Simulation summary

crystal; space group; functional; result
monoclinic AuAgCs4Sb2; C2/m; r²SCAN+rVV10; "EFG Vzz (Cs) -4.70 ×10²¹ V/m²; EFG asymmetry parameter η at the Cs site 0.18; abs(CQ) for Cs 0.389 MHz; highest zero-field quadrupole resonance frequency of the Cs nuclei 0.083 MHz; EFG Vzz (Ag) -21.3 ×10²¹ V/m²; EFG asymmetry parameter η at the Ag site 0.07"
rhombohedral ZrTeS; R3m; r²SCAN+rVV10; "EFG Vzz (Zr) -0.30 ×10²¹ V/m²; EFG asymmetry parameter η at the Zr site 0.00; abs(CQ) for Zr 1.26 MHz; highest zero-field quadrupole resonance frequency of the Zr nuclei 0.378 MHz; EFG Vzz (Te) -9.74 ×10²¹ V/m²; EFG asymmetry parameter η at the Te site 0.00"
triclinic NbCuO3F; P-1; DFT-r2SCAN; "EFG Vzz (Cu) -12.1 ×10²¹ V/m²; EFG asymmetry parameter η at the Cu site 0.13; abs(CQ) for Cu 64.2 MHz; highest zero-field quadrupole resonance frequency of the Cu nuclei 32.2 MHz; EFG Vzz (Nb) 6.08 ×10²¹ V/m²; EFG asymmetry parameter η at the Nb site 0.08"
tetragonal BiGe5Te4; I4/mmm; r²SCAN+rVV10; "EFG Vzz (Bi) -35.5 ×10²¹ V/m²; EFG asymmetry parameter η at the Bi site 0.00; abs(CQ) for Bi 362 MHz; highest zero-field quadrupole resonance frequency of the Bi nuclei 60.4 MHz"
RbCaZnF6; Imma; DFT-r2SCAN; "EFG Vzz (Rb) 2.65 ×10²¹ V/m²; EFG asymmetry parameter η at the Rb site 0.28; abs(CQ) for Rb 8.55 MHz; highest zero-field quadrupole resonance frequency of the Rb nuclei 4.33 MHz; EFG Vzz (Ca) -5.04 ×10²¹ V/m²; EFG asymmetry parameter η at the Ca site 0.15"
CuAu5Zn6; Immm; DFT-r2SCAN; "EFG Vzz (Cu) 0.83 ×10²¹ V/m²; EFG asymmetry parameter η at the Cu site 0.30; abs(CQ) for Cu 4.43 MHz; highest zero-field quadrupole resonance frequency of the Cu nuclei 2.25 MHz"
Ag2In2SeS3; C2; r²SCAN+rVV10; "EFG Vzz (Ag) 4.01 ×10²¹ V/m²; EFG asymmetry parameter η at the Ag site 0.53; EFG Vzz (In) 0.73 ×10²¹ V/m²; EFG asymmetry parameter η at the In site 0.29; abs(CQ) for In 13.6 MHz; highest zero-field quadrupole resonance frequency of the In nuclei 2.26 MHz"
monoclinic Tl3Cs2Sb; C2/c; DFT-r2SCAN; "EFG Vzz (Cs) -3.90 ×10²¹ V/m²; EFG asymmetry parameter η at the Cs site 0.78; abs(CQ) for Cs 0.323 MHz; highest zero-field quadrupole resonance frequency of the Cs nuclei 0.065 MHz; EFG Vzz (Sb) -16.1 ×10²¹ V/m²; EFG asymmetry parameter η at the Sb site 0.82"
CaSO4; I41/amd; DFT-r2SCAN; "EFG Vzz (Ca) -1.74 ×10²¹ V/m²; EFG asymmetry parameter η at the Ca site 0.00; abs(CQ) for Ca 1.71 MHz; highest zero-field quadrupole resonance frequency of the Ca nuclei 0.367 MHz; EFG Vzz (S) 0.007 ×10²¹ V/m²; EFG asymmetry parameter η at the S site 0.00"
Sr3CaSb2S; Immm; r²SCAN+rVV10; "EFG Vzz (Ca) -5.67 ×10²¹ V/m²; EFG asymmetry parameter η at the Ca site 0.14; abs(CQ) for Ca 5.59 MHz; highest zero-field quadrupole resonance frequency of the Ca nuclei 1.20 MHz; EFG Vzz (Sb) -10.1 ×10²¹ V/m²; EFG asymmetry parameter η at the Sb site 0.90"
rhombohedral Al12Ni6Sr; R-3m; DFT-r2SCAN; "EFG Vzz (Sr) 0.85 ×10²¹ V/m²; EFG asymmetry parameter η at the Sr site 0.00; abs(CQ) for Sr 6.23 MHz; highest zero-field quadrupole resonance frequency of the Sr nuclei 1.04 MHz; EFG Vzz (Ni) 0.96 ×10²¹ V/m²; EFG asymmetry parameter η at the Ni site 0.72"
monoclinic Cs3Ge2S4; C2/c; r²SCAN+rVV10; "EFG Vzz (Ge) -10.3 ×10²¹ V/m²; EFG asymmetry parameter η at the Ge site 0.74; abs(CQ) for Ge 48.9 MHz; highest zero-field quadrupole resonance frequency of the Ge nuclei 7.77 MHz"
YSc2Rh; Immm; DFT-r2SCAN; "EFG Vzz (Y) -5.58 ×10²¹ V/m²; EFG asymmetry parameter η at the Y site 0.27; EFG Vzz (Sc) 3.31 ×10²¹ V/m²; EFG asymmetry parameter η at the Sc site 0.46; abs(CQ) for Sc 17.6 MHz; highest zero-field quadrupole resonance frequency of the Sc nuclei 3.69 MHz"
orthorhombic NiBaAs; Pnma; r²SCAN+rVV10; "EFG Vzz (Ba) -8.04 ×10²¹ V/m²; EFG asymmetry parameter η at the Ba site 0.28; abs(CQ) for Ba 45.9 MHz; highest zero-field quadrupole resonance frequency of the Ba nuclei 23.2 MHz; EFG Vzz (Ni) 2.90 ×10²¹ V/m²; EFG asymmetry parameter η at the Ni site 0.56"
tetragonal Pt4MgY2Ge3; P-4m2; DFT-r2SCAN; "EFG Vzz (Y) 4.37 ×10²¹ V/m²; EFG asymmetry parameter η at the Y site 0.55; EFG Vzz (Mg) -0.86 ×10²¹ V/m²; EFG asymmetry parameter η at the Mg site 0.00; abs(CQ) for Mg 4.12 MHz; highest zero-field quadrupole resonance frequency of the Mg nuclei 1.24 MHz"
Mg14CoAlO16; Pmmm; r²SCAN+U; "EFG Vzz (Co) 8.15 ×10²¹ V/m²; EFG asymmetry parameter η at the Co site 0.56; abs(CQ) for Co 82.7 MHz; highest zero-field quadrupole resonance frequency of the Co nuclei 17.2 MHz; EFG Vzz (Al) -3.80 ×10²¹ V/m²; EFG asymmetry parameter η at the Al site 0.79"
orthorhombic Cu2Ba2As3; Cmcm; r²SCAN+rVV10; "EFG Vzz (Cu) 8.01 ×10²¹ V/m²; EFG asymmetry parameter η at the Cu site 0.29; abs(CQ) for Cu 42.6 MHz; highest zero-field quadrupole resonance frequency of the Cu nuclei 21.6 MHz"
monoclinic VSiO3; C2/c; r²SCAN+U; "EFG Vzz (Si) -4.05 ×10²¹ V/m²; EFG asymmetry parameter η at the Si site 0.46"
monoclinic AlSb2S4Cl; C2/m; r²SCAN+rVV10; "EFG Vzz (Al) -2.55 ×10²¹ V/m²; EFG asymmetry parameter η at the Al site 0.54; abs(CQ) for Al 9.04 MHz; highest zero-field quadrupole resonance frequency of the Al nuclei 2.58 MHz; EFG Vzz (Cl) -7.17 ×10²¹ V/m²; EFG asymmetry parameter η at the Cl site 0.94"
orthorhombic Al3AgCu4; Pmma; DFT-r2SCAN; "EFG Vzz (Ag) -1.28 ×10²¹ V/m²; EFG asymmetry parameter η at the Ag site 0.53"
orthorhombic InHg2CuS4; Pmn21; DFT-r2SCAN; "EFG Vzz (Cu) 0.68 ×10²¹ V/m²; EFG asymmetry parameter η at the Cu site 0.53; abs(CQ) for Cu 3.61 MHz; highest zero-field quadrupole resonance frequency of the Cu nuclei 1.89 MHz; EFG Vzz (In) 2.00 ×10²¹ V/m²; EFG asymmetry parameter η at the In site 0.36"
orthorhombic Ni5CrO10B2; Pmc21; r²SCAN+U; "EFG Vzz (Cr) 3.98 ×10²¹ V/m²; EFG asymmetry parameter η at the Cr site 0.51; abs(CQ) for Cr 14.4 MHz; highest zero-field quadrupole resonance frequency of the Cr nuclei 7.53 MHz"
hexagonal CdBaPoO; P63mc; r²SCAN+rVV10; "EFG Vzz (Ba) 15.7 ×10²¹ V/m²; EFG asymmetry parameter η at the Ba site 0.00; abs(CQ) for Ba 89.5 MHz; highest zero-field quadrupole resonance frequency of the Ba nuclei 44.8 MHz; EFG Vzz (Cd) -11.1 ×10²¹ V/m²; EFG asymmetry parameter η at the Cd site 0.00"
monoclinic AlIn3Y3; C2/m; DFT-r2SCAN; "EFG Vzz (Al) 1.03 ×10²¹ V/m²; EFG asymmetry parameter η at the Al site 0.10; abs(CQ) for Al 3.64 MHz; highest zero-field quadrupole resonance frequency of the Al nuclei 1.09 MHz"